Calculated properties

Crystal & Symmetry & Functional & net magnetic moment μ [Bohr magnetons per atom] \\
\hline
Hf4Mo4OsTa3 & Amm2, orthorhombic & r2SCAN meta-GGA & 0.00 \\
AsHfLiO5 & Pnma, orthorhombic & r²SCANh & 0.00 \\